single Nb atom adsorbed on Nb(100)
functional: r2SCAN+rVV10
distance to the nearest Nb atom (at its lowest site): 2.60 Å
height above the clean surface's outermost atom (at its lowest site): 1.55 Å
Bader charge (at its lowest site): -0.33 e
magnitude of its Hirshfeld spin moment (at its lowest site): 0.00 μB